Calculated properties

| formula | space group | case | theory | remark | result |
|---|---|---|---|---|---|
| TiSi2C3 | Imm2 | (100) slab, 9.4-Å-thick slab | r2SCAN meta-GGA | - | calculated Eg 1.07 eV |
| Ag5Sc4Mg | P4/mmm | (101) slab, 9.8-Å-thick slab | DFT-LDA | doubtful: it includes the strain energy of another functional's geometry | surface energy σ 1.58 J/m2 |